Simulation summary

monoclinic Gd(NO3)3 (P2_1/c, No. 14); r2SCAN+rVV10; m_h* along b: 12 m0; m_h* (⊥ ab plane): 15 m0; m_h* along a: 33 m0
monoclinic ZrF4; DFT (r2SCAN); m*_h (5° off [10−1]): 3.5 m0; m_h* along b: 8.4 m0; m*_h (24° off [101]): 15 m0
monoclinic AgPuTeSe (C2/m, No. 12); r2SCAN+rVV10; m_h* along b: 0.67 m0; m_h* along a: 2.1 m0
Li3MnAmN3 (R-3); DFT (r2SCAN); in-plane (ab) hole effective mass: 2.4 m0
monoclinic NaUCl5 (C2/c, No. 15); r2SCAN+U; hole band mass in a direction inclined at 12° to [100]: 31 m0; m_h* along b: 38 m0
C5H5ClN2 (P21/c); r2SCAN+rVV10; m* of holes at 4° from the c-axis: 2.7 m0; m_h* along b: 3.4 m0; hole effective mass at 4° from the normal to the bc plane: 27 m0
rhombohedral UHSeBr (R3m, No. 160); r2SCAN+rVV10; in-plane (ab) hole effective mass: 3.6 m0
monoclinic (H3O)2ZrF6 (C2/c, No. 15); r2SCAN+rVV10; hole effective mass at 13° from the normal to the bc plane: 9.2 m0; m* of holes at 13° from the c-axis: 40 m0; m_h* along b: 48 m0
orthorhombic KV(HPO3)2 (Cmc2_1, No. 36); r2SCAN+U; m_h* along b: 2.1 m0; m_h* along a: 2.6 m0
monoclinic La2MgCrO6 (C2/m, No. 12); r2SCAN+U; m_h* along b: 2.2 m0; m* of holes at 5° from the c-axis: 4.2 m0; hole effective mass at 5° from the normal to the bc plane: 8.8 m0
rhombohedral MgS (R3m, No. 160); DFT (r2SCAN); in-plane (ab) hole effective mass: 3.1 m0; hole eff. mass (c direction): 1.7 m0
monoclinic K3Np(PO4)2 (P2_1/m, No. 11); DFT (r2SCAN); m_h* along b: 19 m0
tetragonal C9H8N4 (P4_2/n, No. 86); r2SCAN+rVV10; in-plane (ab) hole effective mass: 8.2 m0; hole eff. mass (c direction): 28 m0
MnHfBr6 (P-31c); r2SCAN+U+rVV10; in-plane (ab) hole effective mass: 6.1 m0; hole eff. mass (c direction): 44 m0
La3GaOS5 (Pnma); DFT (r2SCAN); hole eff. mass (c direction): 0.39 m0; m_h* along a: 1.6 m0; m_h* along b: 1.8 m0
monoclinic Ag2In2SiSe6 (Cc, No. 9); r2SCAN+rVV10; m_h* along b: 0.74 m0; m* of holes at 3° from the c-axis: 0.81 m0; hole effective mass at 3° from the normal to the bc plane: 3.1 m0